Task: estimate the HSE result for Al at the C position (AlC) in 4H-carborundum (on the quasi-cubic site of C, net spin 0 μB at charge +5 and 1 μB at charge +4) (remark: it has rearranged away from the named sites; an unsure charge correction; such values missed their lab check).
Answer: Franck–Condon relaxation energy in charge state +5 after a vertical transition from charge state +4 0.45 eV, S_HR in charge state +5, from the geometry of charge state +4 7.8, effective phonon energy ħΩ in charge state +5, along the +5/+4 configuration coordinate 51 meV, Franck–Condon relaxation energy in charge state +4 after a vertical transition from charge state +5 0.44 eV, S_HR in charge state +4, from the geometry of charge state +5 7.7 and effective phonon energy ħΩ in charge state +4, along the +5/+4 configuration coordinate 51 meV

Q: What does HISS give for W at an interstitial site (W_i) in gallium monoarsenide (net spin 3 μB at charge +3 and 2 μB at charge +2) (remark: such values missed their lab check)?
A: The Franck–Condon relaxation energy in charge state +3 after a vertical transition from charge state +2 is 0.18 eV, the S_HR in charge state +3, from the geometry of charge state +2 is 11, the effective phonon energy ħΩ in charge state +3, along the +3/+2 configuration coordinate is 15 meV, the Franck–Condon relaxation energy in charge state +2 after a vertical transition from charge state +3 is 0.18 eV, the S_HR in charge state +2, from the geometry of charge state +3 is 9.8 and the effective phonon energy ħΩ in charge state +2, along the +3/+2 configuration coordinate is 17 meV.

Task: estimate the r²SCAN result for a Si–W defect pair (SiHf–WHf) in monoclinic hafnium(IV) oxide (net spin 1 μB at charge -1 and 2 μB at charge -2, in a metastable form at charge -1) (remark: may be a broken-symmetry spin state; such values missed their lab check).
Answer: Franck–Condon relaxation energy in charge state -1 after a vertical transition from charge state -2 1.26 eV, S_HR in charge state -1, from the geometry of charge state -2 35, effective phonon energy ħΩ in charge state -1, along the -1/-2 configuration coordinate 31 meV, Franck–Condon relaxation energy in charge state -2 after a vertical transition from charge state -1 0.90 eV, S_HR in charge state -2, from the geometry of charge state -1 29 and effective phonon energy ħΩ in charge state -2, along the -1/-2 configuration coordinate 24 meV

Task: estimate the DD-r²SCAN result for an Al–vacancy defect pair (AlZn–VGa) in indium gallium zinc oxide [#10] (with its cations ordered, net spin 1 μB at charge -1 and 0 μB at charge -2) (remark: one charge is never the lowest (negative U); the same atoms are lower as another defect; such values missed their lab check).
Answer: Franck–Condon relaxation energy in charge state -1 after a vertical transition from charge state -2 1.17 eV, S_HR in charge state -1, from the geometry of charge state -2 40, effective phonon energy ħΩ in charge state -1, along the -1/-2 configuration coordinate 25 meV, Franck–Condon relaxation energy in charge state -2 after a vertical transition from charge state -1 1.38 eV, S_HR in charge state -2, from the geometry of charge state -1 37 and effective phonon energy ħΩ in charge state -2, along the -1/-2 configuration coordinate 34 meV

Q: What does DD-r²SCAN give for Fe on Ga's site next to interstitial N in wurtzite GaN [P63mc] (net spin 4 μB at charge +2 and 3 μB at charge +1) (remark: may be a broken-symmetry spin state; such values missed their lab check)?
A: The Franck–Condon relaxation energy in charge state +2 after a vertical transition from charge state +1 is 0.83 eV, the S_HR in charge state +2, from the geometry of charge state +1 is 30, the effective phonon energy ħΩ in charge state +2, along the +2/+1 configuration coordinate is 24 meV, the Franck–Condon relaxation energy in charge state +1 after a vertical transition from charge state +2 is 1.19 eV, the S_HR in charge state +1, from the geometry of charge state +2 is 28 and the effective phonon energy ħΩ in charge state +1, along the +2/+1 configuration coordinate is 39 meV.

Task: estimate the DD-r²SCAN result for a Ga–Cr defect pair (Ga_Si–Cr_i) in elemental silicon (net spin 4 μB at charge +1 and 5 μB at charge 0) (remark: such values missed their lab check).
Answer: Franck–Condon relaxation energy in charge state +1 after a vertical transition from charge state 0 0.06 eV, S_HR in charge state +1, from the geometry of charge state 0 2.9, effective phonon energy ħΩ in charge state +1, along the +1/0 configuration coordinate 20 meV, Franck–Condon relaxation energy in charge state 0 after a vertical transition from charge state +1 0.07 eV, S_HR in charge state 0, from the geometry of charge state +1 3.2 and effective phonon energy ħΩ in charge state 0, along the +1/0 configuration coordinate 21 meV